First-principles data

Within DFT-PBEsol, Ge2LaMn2 [I4/mmm, No. 139] is found to have an intrinsic resistivity at 300 K of 200 micro-ohm cm.
YNi2Ge2 [I4/mmm] was studied in DFT-r2SCAN, where its intrinsic resistivity at 300 K equals 22 micro-ohm cm.
Ir5Mn [Cmmm, No. 65] was studied in DFT-PBEsol, where its intrinsic resistivity at 300 K equals 11 micro-ohm cm.
Within PBEsol + spin-orbit coupling, PtW [Pmma, No. 51] is found to have an intrinsic resistivity at 300 K of 21 micro-ohm cm.